ScTiTaOs4Al [P4/mmm, tetragonal], (111) surface plane
functional: r2SCAN
E_vac − EF: 4.24 eV

TbCu2Si2 [I4/mmm, tetragonal], (103) surface plane
functional: r2SCAN
E_vac − EF: 4.19 eV

Hf4MnOs2Ir [P4/mmm, tetragonal], (112) surface plane, non-spin-polarized
functional: r2SCAN
E_vac − EF: 4.49 eV

Sc2Mg3Pb3 [P63/mcm, hexagonal], (11-22) surface plane
functional: r2SCAN
E_vac − EF: 4.06 eV

lautite (CuAsS), (011) surface plane
functional: r2SCAN
E_vac − EF: 5.08 eV

Zr15Ag2Hg2Sb [R-3m], (10-11) surface
functional: r2SCAN+rVV10
E_vac − EF: 3.90 eV

Ni5Be6 [Immm, orthorhombic], (100) surface plane, non-spin-polarized
functional: r2SCAN
E_vac − EF: 5.01 eV

AgHfTi2S6 [P-31m], (2-1-11) surface
functional: r2SCAN
E_vac − EF: 5.01 eV

Zr8O2N3 [C2/m, monoclinic], (001) surface plane
functional: r2SCAN
E_vac − EF: 4.03 eV

AcNiGe [P4/nmm], (001) surface, no spin
functional: PBEsol
E_vac − EF: 2.35 eV

Zr6C5As2 [R-3m, rhombohedral], (0001) surface plane
functional: r2SCAN
E_vac − EF: 5.19 eV

HfZr2S [P42/n], (120) surface
functional: r2SCAN
E_vac − EF: 3.45 eV

Ba2Ag2O5 [P42/m, tetragonal], (100) surface plane
functional: r2SCAN
E_vac − EF: 3.24 eV

Sc4TiGe3 [P-31m], (0001) surface
functional: r2SCAN
E_vac − EF: 2.99 eV

Lu4Hf6Ga2N5 [C2/m], (203) surface
functional: PBEsol
E_vac − EF: 3.48 eV

Au2Zn [P-3m1], (01-11) surface
functional: r2SCAN
E_vac − EF: 4.92 eV

Zr4NbGe3 [I4/mcm], (321) surface
functional: r2SCAN
E_vac − EF: 3.74 eV

CoNi6N [R-3, rhombohedral], (21-31) surface plane
functional: r2SCAN
E_vac − EF: 5.19 eV

Y2ThNi2 [Immm, orthorhombic], (112) surface plane, non-spin-polarized
functional: r2SCAN
E_vac − EF: 3.27 eV

Rh3Ir [P63/mmc], (10-10) surface
functional: r2SCAN
E_vac − EF: 5.09 eV

BiSnNb2S4 [P-3m1, trigonal], (0001) surface plane
functional: r2SCAN+rVV10
E_vac − EF: 6.02 eV

Hf2ZrAlN [Cmcm, orthorhombic], (023) surface plane
functional: r2SCAN
E_vac − EF: 3.92 eV

Y5Pd3 [P63/mcm], (0001) surface
functional: r2SCAN
E_vac − EF: 2.88 eV

Pt2RhSi [Cmcm, orthorhombic], (001) surface plane
functional: r2SCAN
E_vac − EF: 5.03 eV

Hf2TaSi2 [P4/mbm, tetragonal], (221) surface plane
functional: r2SCAN
E_vac − EF: 4.06 eV

Cu5Zn8 [I-43m, cubic], (110) surface plane
functional: r2SCAN
E_vac − EF: 4.71 eV

TiTa2S6 [P63/mcm, hexagonal], (0001) surface plane
functional: r2SCAN
E_vac − EF: 6.13 eV

Ni12Cu2Al13Ge2 [P-3m1], (0001) surface, no spin
functional: r2SCAN
E_vac − EF: 4.91 eV

Hf2C [R-3m, rhombohedral], (10-17) surface plane
functional: r2SCAN
E_vac − EF: 3.50 eV

Hf6Ta3Sn4C6 [P-3m1, trigonal], (0001) surface plane
functional: r2SCAN
E_vac − EF: 5.06 eV

LiTiTa3N5 [Cmcm, orthorhombic], (112) surface plane
functional: r2SCAN
E_vac − EF: 3.29 eV

Ba6AgS5 [P-3m1, trigonal], (01-13) surface plane
functional: r2SCAN+rVV10
E_vac − EF: 2.17 eV